Formula & Symmetry & Case & Theory & V/N [Å³/atom] \\
\hline
KBiO$_{3}$ (potassium bismuthate) & No. 167 & - & SevenNet-l3i5 (machine-learned potential) & 15.5 \\
Ti$_{4}$Co$_{5}$Ni & No. 123 & under uniaxial strain of +0.8% in the [100] direction & PET-OMat-S (machine-learned potential) & 12.7 \\
La$_{3}$YAl$_{4}$O$_{12}$ & No. 229 & at a pressure of 6 GPa & PET-OMat-S (machine-learned potential) & 10.5 \\
Mg$_{2}$CuGeO$_{4}$ & No. 8 & - & DFT (r2SCAN) & 10.3 \\
ordered In$_{0.75}$Ga$_{0.25}$N & No. 156 & - & CHGNet 0.3.0 (machine-learned potential) & 15.0 \\
VTaSi$_{2}$ & No. 47 & at a pressure of 20 GPa & PET-OMAD-S (machine-learned potential) & 12.8 \\
TaMn$_{6}$Al$_{3}$As$_{3}$ & No. 187 & biaxially strained by -3.6% in the (0001) plane & DFT (PBEsol) & 12.7 \\
ErNi₂Sn & P6₃/mmc & - & DFT (PBE) & 17.3 \\
B$_{4}$N$_{3}$P & No. 187 & - & DFT-LDA & 10.4 \\
BaCaSn$_{2}$O$_{6}$ & No. 6 & - & MACE-MPA-0 (machine-learned potential) & 14.2 \\
NbTiMo$_{2}$Te$_{8}$ & No. 25 & - & rVV10 & 27.2 \\
Ta$_{3}$Mn$_{2}$B & No. 213 & - & DFT (PBE) & 14.8 \\